DFT results

With HSE06 hybrid DFT, we obtain for a S–Zr defect pair (S_{N}–Zr_{Al}) in aluminium nitride (charge -1, spin 1/2, about C1 symmetry, nucleus: Al with 3 N at 1.85 to 1.87 Å and 1 S at 2.18 Å, 3.76 Å from the atom with the most spin) (remark: the ground state is unsure; the isotropic part lacks core polarization) a ²⁷Al principal hyperfine constant A_ii (smallest in magnitude) of 31.1 MHz, a ²⁷Al principal hyperfine constant A_ii (middle in magnitude) of 31.4 MHz and a largest-magnitude principal component of A(²⁷Al) of 38.6 MHz.